Simulation summary

* AlBP2 in P-3m1: PBE+D4 density of states within about 0.2 eV of the Fermi energy 0.299 states/eV per atom
* monoclinic SnHfTe2Se2 in No. 5, uniaxially strained by +1.5% along [100]: DFT (PBE) effective mass of electrons 0.59 m0